Computed values

[RPBE//rev-vdW-DF2] SiH(CH3)3* → SiH(CH3)2* + CH3* elementary step on ruthenium (0001) with 2.5 acac ligands per square nanometre, 1.59 nm² cell, acac: acetylacetonate (remark: the saddle has no imaginary mode on a rigid slab; any barrier to entering the layer is left out; DFT didn't follow the whole path; an earlier saddle may be higher): apparent activation energy relative to the gas-phase reactant = 2.02 eV
[rev-vdW-DF2] reaction Mo((CH3)3CN)2(N(CH3)2)2* → Mo((CH3)3CN)2(CH3NCH2)(N(CH3)2)* + H* on Mo(321) precovered with 1.8 (CH3)3CN per nm², simulation cell of 1.67 nm² in the surface plane (remark: this method missed its lab check on clean surfaces' barriers): apparent activation energy relative to the gas-phase reactant = -3.03 eV